{"formula": "Σ5 (430)/(100)[001] asymmetric tilt grain boundary in bcc W", "xc": "r2SCAN meta-GGA", "shortest W–W interatomic distance [angstrom]": 2.50}